Simulation summary

formula  symmetry  theory  result
AuAlS<sub>2</sub>  Cc  r²SCAN  electrons per atom (filled shells, Au 5d) 9.6; band centre from the valence band top (filled shells, Au 5d) -3.49 eV; electrons per atom (filled shells, Al 3p) 1.6; electrons per atom (filled shells, S 3p) 4.7; band centre from the valence band top (filled shells, S 3p) -3.63 eV
ZnCoTe<sub>3</sub>O<sub>8</sub>  C2  r²SCAN+U  electrons per atom (filled shells, Te 5p) 1.9; band centre from the valence band top (filled shells, Te 5p) -4.59 eV; electrons per atom (filled shells, O 2p) 5.1; band centre from the valence band top (filled shells, O 2p) -3.27 eV
CaAg<sub>2</sub>Al<sub>2</sub>  I4/mmm  r²SCAN  electrons per atom (filled shells, Ag 4d) 9.8; band centre from the Fermi level (filled shells, Ag 4d) -5.58 eV; electrons per atom (filled shells, Al 3p) 2.5; band centre from the Fermi level (filled shells, Al 3p) -2.95 eV
ScAgIn  P-62m  r²SCAN  electrons per atom (filled shells, Sc 3d) 1.8; band centre from the Fermi level (filled shells, Sc 3d) -1.81 eV; electrons per atom (filled shells, Ag 4d) 9.7; band centre from the Fermi level (filled shells, Ag 4d) -5.62 eV; electrons per atom (filled shells, In 5s) 1.3; band centre from the Fermi level (filled shells, In 5s) -6.12 eV
CoIrSi  Pnma  r²SCAN  electrons per atom (filled shells, Co 3d) 7.8; band centre from the Fermi level (filled shells, Co 3d) -2.16 eV; electrons per atom (filled shells, Ir 5d) 8.1; band centre from the Fermi level (filled shells, Ir 5d) -3.71 eV; electrons per atom (filled shells, Si 3p) 2.9; band centre from the Fermi level (filled shells, Si 3p) -5.23 eV
CuMn2O4  I41/amd  r²SCAN+U  electrons per atom (filled shells, Cu 3d) 9.4; band centre from the Fermi level (filled shells, Cu 3d) -1.74 eV; electrons per atom (filled shells, Mn 3d) 4.9; band centre from the Fermi level (filled shells, Mn 3d) -4.58 eV; electrons per atom (filled shells, O 2p) 5.1; band centre from the Fermi level (filled shells, O 2p) -4.79 eV
C<sub>10</sub>H<sub>12</sub>N<sub>2</sub>O<sub>3</sub>S  P-1  r²SCAN+rVV10  electrons per atom (filled shells, C 2p) 2.7; band centre from the valence band top (filled shells, C 2p) -4.99 eV; electrons per atom (filled shells, H 1s) 0.7; band centre from the valence band top (filled shells, H 1s) -5.36 eV; electrons per atom (filled shells, O 2p) 4.3; band centre from the valence band top (filled shells, O 2p) -4.14 eV
Ba<sub>2</sub>CuS<sub>3</sub>  Immm  r²SCAN+rVV10  electrons per atom (filled shells, Ba 5p) 6.0; band centre from the Fermi level (filled shells, Ba 5p) -12.57 eV; electrons per atom (filled shells, Cu 3d) 9.6; band centre from the Fermi level (filled shells, Cu 3d) -2.94 eV; electrons per atom (filled shells, S 3p) 5.2; band centre from the Fermi level (filled shells, S 3p) -2.45 eV
BaPd<sub>5</sub>Ag<sub>7</sub>  Imm2  r²SCAN  electrons per atom (filled shells, Ba 5p) 6.0; band centre from the Fermi level (filled shells, Ba 5p) -13.40 eV; electrons per atom (filled shells, Pd 4d) 9.5; band centre from the Fermi level (filled shells, Pd 4d) -2.28 eV; electrons per atom (filled shells, Ag 4d) 9.9; band centre from the Fermi level (filled shells, Ag 4d) -4.55 eV
Ti<sub>6</sub>GaC  R-3  r²SCAN  electrons per atom (filled shells, Ti 3d) 2.9; band centre from the Fermi level (filled shells, Ti 3d) -1.39 eV; electrons per atom (filled shells, Ga 4s) 1.2; band centre from the Fermi level (filled shells, Ga 4s) -6.80 eV; electrons per atom (filled shells, Ga 4p) 2.9; band centre from the Fermi level (filled shells, Ga 4p) -2.32 eV
RbZnScF<sub>6</sub>  Imma  r²SCAN  electrons per atom (filled shells, Rb 4p) 6.0; band centre from the valence band top (filled shells, Rb 4p) -8.85 eV; electrons per atom (filled shells, Zn 3d) 10; band centre from the valence band top (filled shells, Zn 3d) -2.89 eV; electrons per atom (filled shells, Sc 3d) 1.0; band centre from the valence band top (filled shells, Sc 3d) -3.77 eV
SnV<sub>2</sub>(P<sub>2</sub>O<sub>7</sub>)<sub>2</sub>  P1  r²SCAN+U  electrons per atom (filled shells, P 3p) 1.1; band centre from the valence band top (filled shells, P 3p) -7.16 eV; electrons per atom (filled shells, O 2p) 5.0; band centre from the valence band top (filled shells, O 2p) -4.80 eV
NbRhPdPt  I-4m2  r²SCAN  electrons per atom (filled shells, Pt 5d) 8.8; band centre from the Fermi level (filled shells, Pt 5d) -3.80 eV
K<sub>3</sub>Np<sub>2</sub>PuS<sub>6</sub>  C2/m  r²SCAN+rVV10  electrons per atom (filled shells, Pu 5f) 5.3; band centre from the valence band top (filled shells, Pu 5f) -0.75 eV; electrons per atom (filled shells, S 3p) 4.7; band centre from the valence band top (filled shells, S 3p) -3.14 eV
Gd3Os4Ge13  Pm-3n  r²SCAN  electrons per atom (filled shells, Gd 5d) 2.1; band centre from the Fermi level (filled shells, Gd 5d) -3.18 eV; electrons per atom (filled shells, Gd 4f) 7.1; band centre from the Fermi level (filled shells, Gd 4f) -5.25 eV; electrons per atom (filled shells, Os 5d) 7.2; band centre from the Fermi level (filled shells, Os 5d) -2.77 eV
Zr2AgN  Cmcm  r²SCAN  electrons per atom (filled shells, Zr 4d) 2.8; band centre from the Fermi level (filled shells, Zr 4d) -2.65 eV; electrons per atom (filled shells, Ag 4d) 9.7; band centre from the Fermi level (filled shells, Ag 4d) -5.15 eV; electrons per atom (filled shells, N 2p) 4.1; band centre from the Fermi level (filled shells, N 2p) -5.22 eV
Nb<sub>2</sub>MoMn  Pmma  r²SCAN  electrons per atom (filled shells, Nb 4d) 4.2; band centre from the Fermi level (filled shells, Nb 4d) -2.30 eV; electrons per atom (filled shells, Mo 4d) 5.3; band centre from the Fermi level (filled shells, Mo 4d) -2.18 eV; electrons per atom (filled shells, Mn 3d) 5.7; band centre from the Fermi level (filled shells, Mn 3d) -2.20 eV
TaNb<sub>2</sub>Se<sub>4</sub>S<sub>2</sub>  Cm  r²SCAN+rVV10  electrons per atom (filled shells, Ta 5d) 3.7; electrons per atom (filled shells, Nb 4d) 4.1; band centre from the Fermi level (filled shells, Nb 4d) -2.63 eV; electrons per atom (filled shells, Se 4p) 4.3; band centre from the Fermi level (filled shells, Se 4p) -2.72 eV; electrons per atom (filled shells, S 3p) 4.4
Ca4Cu2Ag5  P2/m  r²SCAN  electrons per atom (filled shells, Cu 3d) 9.9; band centre from the Fermi level (filled shells, Cu 3d) -2.99 eV; electrons per atom (filled shells, Ag 4d) 9.9; band centre from the Fermi level (filled shells, Ag 4d) -5.15 eV
Nb<sub>4</sub>ZnGa  P4/mcc  r²SCAN  electrons per atom (filled shells, Ga 4p) 2.4; band centre from the Fermi level (filled shells, Ga 4p) -2.85 eV
C<sub>4</sub>H<sub>4</sub>N<sub>4</sub>O<sub>2</sub>Zn  P2<sub>1</sub>/c  r²SCAN+rVV10  electrons per atom (filled shells, Zn 3d) 9.9; band centre from the valence band top (filled shells, Zn 3d) -4.15 eV; electrons per atom (filled shells, C 2p) 2.6; band centre from the valence band top (filled shells, C 2p) -4.73 eV; electrons per atom (filled shells, O 2p) 4.8; band centre from the valence band top (filled shells, O 2p) -3.09 eV
Zr3Bi  P21/m  r²SCAN  electrons per atom (filled shells, Zr 4d) 3.1; band centre from the Fermi level (filled shells, Zr 4d) -1.35 eV; electrons per atom (filled shells, Bi 6s) 1.6; band centre from the Fermi level (filled shells, Bi 6s) -11.51 eV; electrons per atom (filled shells, Bi 6p) 3.6; band centre from the Fermi level (filled shells, Bi 6p) -3.26 eV
TlCu2F4  C2/c  r²SCAN+U  electrons per atom (filled shells, Tl 6s) 1.9; band centre from the valence band top (filled shells, Tl 6s) -3.72 eV; electrons per atom (filled shells, Tl 6p) 0.5; band centre from the valence band top (filled shells, Tl 6p) -5.12 eV; electrons per atom (filled shells, Cu 3d) 9.5; band centre from the valence band top (filled shells, Cu 3d) -3.00 eV
NiCu<sub>2</sub>Au  I4/mmm  r²SCAN  electrons per atom (filled shells, Ni 3d) 9.0; band centre from the Fermi level (filled shells, Ni 3d) -1.08 eV; electrons per atom (filled shells, Cu 3d) 9.8; band centre from the Fermi level (filled shells, Cu 3d) -2.57 eV; electrons per atom (filled shells, Au 5d) 9.7; band centre from the Fermi level (filled shells, Au 5d) -5.07 eV